Task: estimate the r2SCAN+rVV10 result for BaSmCl5 in C2/c.
Answer: electron density-of-states effective mass 2.4 m₀, effective density of states in the conduction band at 300 K 9.3e+19 cm^-3, gap to the next-higher conduction band 0.08 eV, effective mass of holes 1.5 m₀, m*$_{DOS}$,h 1.5 m₀ and effective density of states at the valence band edge at 300 K 4.7e+19 cm^-3

Task: estimate the DFT-r2SCAN result for NaInSnF6 in P42nm.
Answer: electron density-of-states effective mass 4.0 m₀, effective density of states in the conduction band at 300 K 2e+20 cm^-3, gap to the next-higher conduction band 0.00 eV, effective mass of holes 3.0 m₀, m*$_{DOS}$,h 13 m₀ and effective density of states at the valence band edge at 300 K 1.2e+21 cm^-3

Task: estimate the r2SCAN+U result for Na$_2$Sc$_2$VO$_6$ in C2/m.
Answer: electron density-of-states effective mass 10 m₀, effective density of states in the conduction band at 300 K 7.9e+20 cm^-3, energy offset of the next same-spin conduction band 0.00 eV, separation between E$_c$↑ and E$_c$↓ 0.69 eV, effective mass of holes 10 m₀ and m*$_{DOS}$,h 9.2 m₀

Task: estimate the r2SCAN+rVV10 result for Cs2Y2US6 in C2/m.
Answer: electron density-of-states effective mass 12 m₀, effective density of states in the conduction band at 300 K 1.1e+21 cm^-3, energy offset of the next same-spin conduction band 0.18 eV, m*$_{DOS}$,h 18 m₀, effective density of states at the valence band edge at 300 K 1.9e+21 cm^-3 and energy offset ΔE to the next same-spin valence band 0.01 eV